DFT (r2SCAN) gives Cd1 Mg3 Se6 Zn2 (P3m1) a computed band-gap energy of 1.9 eV.
DFT (PBE) gives RbLiNb2O6 (R32) (on the lattice of KLiNb2O6) a mean NN distance of 2.094 Å and a ⟨d_NN⟩ (Rb site, 12-fold coordination) of 2.807 Å.
DFT (PBEsol) predicts that ordered HfSe0.5S0.5 (Imm2) has an E_f of -1.5 eV per atom.
MACE-MPA-0 (machine-learned potential) predicts that Cd1 Mg1 O4 Zn2 (P3m1) (remark: without LO-TO splitting) has a highest Γ-point phonon frequency of 560 cm⁻¹.
LAK gives Ga1 In1 Te4 Zn1 (C2) (remark: doubtful: it includes the strain energy of another functional's geometry) an E_f of -0.5 eV per atom.
HSE06@PBE predicts that Ba1 Hf2 O6 Sr1 (P4/mmm) has a computed minimum direct energy gap of 5.685 eV.
MACE-MPA-0 (machine-learned potential) gives Hg1 S1 Se1 Zn1 (P3m1) a volume per atom of 25 Å³ per atom.
HSEsol gives Al3 As2 N1 (I-4m2) a computed minimum direct energy gap of 0.968 eV.